How well do first-principles methods describe double perovskite Cs2NaScF6?

Lattice constant a. Calculations give 8.791 Å with PBEsol. In the lab it is 8.853 Å (cubic, perovskite-related).